With DFT-HSE06, we obtain for Be₃HgSe₄ in P4̄3m an excess enthalpy over a mechanical mixture of F4̄3m HgSe and F4̄3m BeSe of 95.35 meV atom⁻¹.